Task: estimate the r2SCAN+rVV10 result for the reaction Hf-N + NH3 → Hf-NH2 + H-N of one molecule with one Hf-N bond in vitreous Hf2Si2O5N2 (at one 2 Å bond picked as typical, with the attacked Hf bonded to 5 O and 1 N, and the leaving N to 2 Si and 1 Hf at angles of 100° and 139° to the bond) (remark: a learned potential made the glass; other bonds change too).
Answer: zero-point correction to the energy of the molecule beside the bond before it reacts (relative to the free gas and the empty glass) 0.17 eV

Task: estimate the r2SCAN meta-GGA result for an O atom (bonded to 2 Ga and 2 Zn; 3.81 Å from the defect) at an O vacancy holding one H (charge +1; as H on metal; the missing O was bonded to 2 Ga and 2 Zn; nearest metals Ga at 1.8 Å, Zn at 2.1 Å, Ga at 2.4 Å, Zn at 2.6 Å and Ga at 3.4 Å) in a-GaZnO (Ga:Zn = 2:1) (remark: not checked against measurements; a learned potential made the glass; without the cell's charged background, about 0.2 eV higher per unit of positive charge; with the core hole its sign may differ).
Answer: initial-state O 1s binding-energy shift (relative to its element's mean in the defect-free film) -0.07 eV and initial-state O 1s binding-energy shift (relative to the same atom without the defect) -0.24 eV

Q: What does B2GP-PLYP-D3(BJ)//ωB97X-D3(BJ) give for the gas-phase ion-pair formation e⁻ + SiF3(OSiMe3) → SiF2(OSiMe3)⁺ (rearranged) + F⁻ + e⁻ (remark: not checked against measurements)?
A: The thermochemical threshold energy at 0 K is 9.54 eV.

Task: estimate the r2SCAN+rVV10 result for zinc blende AlN co-doped with 16.7% Zn and 16.7% Zr on the cation sites (stress-free, one quasi-random Al32Zn8Zr8N48 cell).
Answer: effective coordination number of Al 4.0, mean bond length of Al 1.899 Å, effective coordination number of Zr 4.0, mean bond length of Zr 2.058 Å, effective coordination number of Zn 3.9 and mean bond length of Zn 2.042 Å

Q: What does HSE06 on r2SCAN geometries give for an O atom (bonded to 3 In at 2.12 to 2.26 Å) in amorphous-phase In2O3 (defect-free, quenched sample 3) (remark: such values missed their lab check; a learned potential made the glass; the sign means little, as η is near 1)?
A: The quadrupole coupling C_Q of ¹⁷O is 1.92 MHz.

Q: What does LAK on r2SCAN geometries give for an O atom (bonded to 2 Ga; to 3 Ga without the defect; 3.15 Å from the defect) at an O vacancy (charge +2; the missing O was bonded to 1 Ga and 2 Zn; nearest metals Ga at 2.5 Å, Zn at 2.8 Å, Zn at 2.9 Å, In at 3.0 Å and Ga at 3.7 Å) in amorphous InGaZnO4 of low density (4.75 g/cm³) (remark: such values missed their lab check; a learned potential made the glass)?
A: The quadrupole coupling C_Q of ¹⁷O is -6.44 MHz.

Q: What does HSE06 on r2SCAN geometries give for a Zn atom (bonded to 4 O at 1.96 to 2.08 Å) in In-Ga-Zn oxide (amorphous, 1:1:2 metal atomic ratio) (defect-free, quenched sample 1) (remark: such values missed their lab check; a learned potential made the glass)?
A: The quadrupole coupling C_Q of ⁶⁷Zn is -14.0 MHz.

Q: What does r2SCAN+rVV10//rev-vdW-DF2 give for Ti(NH3)Cl* → Ti(NH2)Cl* + H* on N/Ti-terminated TiN(100) (remark: this method puts whole depositions too far uphill)?
A: The reaction energy (each species adsorbed separately) is -1.01 eV.

Task: estimate the DFT (PBEsol) result for antisite disorder in TiAl (P4/mmm) (long-range order parameter 0.49, where 1 is ordered and 0 random).
Answer: density of states at the Fermi level 0.91 states/(eV atom) and energy above the perfect crystal 0.114 eV/atom

Q: What does RPBE//rev-vdW-DF2 give for *MoO(OH)Cl2 → *MoO2Cl2 + *H over Mo(321) (remark: this method puts whole depositions too far uphill)?
A: The reaction energy (each species adsorbed separately) is -0.79 eV.

Q: What does r2SCAN meta-GGA give for a Ge3≡Ge• dangling bond near the SiO2/Ge(001) interface (0.7 Å into the Ge from interface 1, total charge 0, reaction: Ge• + HF → Ge-F + H) (remark: one path at one site in one model; the released atom ends up bonded, not free; an end point may not be fully relaxed; only H's modes are counted; not checked against measurements)?
A: The zero-point correction to the forward barrier (with hydrogen) is -0.197 eV, the zero-point correction to the forward barrier (with deuterium) is -0.139 eV, the zero-point correction to the reverse barrier (with hydrogen) is -0.099 eV, the zero-point correction to the reverse barrier (with deuterium) is -0.070 eV, the zero-point correction to the reaction energy (with hydrogen) is -0.098 eV and the zero-point correction to the reaction energy (with deuterium) is -0.069 eV.

Q: What does optB88-vdW//rev-vdW-DF2 give for N2O adsorbed on the Pt(111) surface (remark: the same calculation in rev-vdW-DF2 missed its lab check on binding energies)?
A: The harmonic free energy of adsorption at 10 Pa (200 °C) is 0.84 eV, the harmonic free energy of adsorption at 10 Pa (300 °C) is 1.04 eV and the harmonic free energy of adsorption at 10 Pa (400 °C) is 1.25 eV.

Task: estimate the rev-vdW-DF2 result for the band of the antisymmetric deformation of CH3 bonded to Si (6 modes per cell) at the reacting site after the step O-H* + SiMe3Cl → O-SiMe3* + HCl on OH-covered monoclinic HfO2(-111) (2.3 terminal OH nm⁻², 2.3 bridging OH nm⁻²) (1.3 nm² cell) (remark: not checked against measurements; the product may have lower forms).
Answer: infrared intensity (per cell, field normal to the surface) 6.0 km/mol

Task: estimate the transition-state theory on optB88-vdW//r2SCAN+rVV10 result for tricarbonyl(trimethylenemethane)ruthenium adsorbed on a full inhibitor layer of 3-hexyne (bound by hexyne + H* → C6H11*; 3.0 per nm²) on m-ZrO2(-111) hydroxylated with 4.5 bridging OH nm⁻² (1.33 nm² cell) (remark: not checked against measurements; with estimated vibrations).
Answer: log10 of the rate constant of molecular desorption in s⁻¹ (150 °C) 11.5 and log10 of the rate constant of molecular desorption in s⁻¹ (250 °C) 12.6

Task: estimate the r2SCAN+rVV10 on r2SCAN geometries result for an Mo atom dissolved interstitially in amorphous Nb2O5 (charge +6, Fermi level at mid-gap, mean over cells' lowest sites) (remark: not checked against measurements; a learned potential made the glass).
Answer: solution energy (against bulk Mo) -5.19 eV and solution energy (against a free Mo atom) -11.18 eV

Task: estimate the transition-state theory on r2SCAN-D4//PBE0-D3(BJ) result for the gas-phase reaction Ge(OtBu)4 + NH3 → Ge(NH2)(OtBu)3 + tBuOH (remark: not checked against measurements; the barrier from the reactants' complex may be much higher).
Answer: log10 of the rate per molecule in s⁻¹ under 100 Pa of the co-reactant (200 °C) -8.9, log10 of the rate per molecule in s⁻¹ under 100 Pa of the co-reactant (300 °C) -6.9 and log10 of the rate per molecule in s⁻¹ under 100 Pa of the co-reactant (400 °C) -5.5